Calculated properties

When Cu6MgGe (P4/mmm) is calculated with DFT-r2SCAN, the crystallographic density D_x is 7.865 g/cm3, the nearest-neighbor distance averaged over all atoms is 2.579 Å, the lattice constant a is 3.731 Å, the lattice parameter c is 7.252 Å and the avg. NN distance at the Mg site (12 neighbors) is 2.642 Å.